Calculated properties

niobium arsenide (Nb₃As) (Pm3̄n, cubic) was studied in rev-vdW-DF2, where its DOS within ~0.4 eV of E_F equals 0.554 states/eV per atom.